Calculated properties

a mean-field microkinetic model on r2SCAN+rVV10//rev-vdW-DF2 (worse than guessing on published processes) gives thermal ALD of TiSi on Si-terminated TiSi(210) (axes b < c < a) from TiCpCl3, then SiCl4, then H2 (doses: 10 Pa for 2 s then 100 Pa for 10 s then 100 Pa for 10 s, with 5 s purges) (remark: this model missed its lab check; the model has no sink for the precursor's carbon, so any that stays limits growth; some by-products' volatility is assumed; self-limited growth, with solid TiC favoured; the cycles swing, perhaps falsely, and their mean is taken) a net Si growth per cycle at 400 °C of 0.37 atoms/nm² and a net Ti growth per cycle at 400 °C of 0.37 atoms/nm². a mean-field microkinetic model on RPBE//rev-vdW-DF2 (worse than guessing on published processes) gives thermal ALD of TiSi2 on Si/Ti-terminated C54-TiSi2(131) (axes a < b < c) from Ti(CH3)2Cp2, then SiH3N(CH3)2 (doses: 10 Pa for 2 s then 100 Pa for 10 s, with 5 s purges) (remark: this model missed its lab check; the model has no sink for the precursor's carbon, so any that stays limits growth; saturation is unsure, as dense layers rebuild the surface; no growth of TiSi2, with solid C favoured; that may be false, as this functional puts deposition too far uphill) a net Si growth per cycle at 200 °C of 0.00 atoms/nm², a net Ti growth per cycle at 200 °C of 0.00 atoms/nm², a net Si growth per cycle at 300 °C of 0.00 atoms/nm² and a net Ti growth per cycle at 300 °C of 0.00 atoms/nm².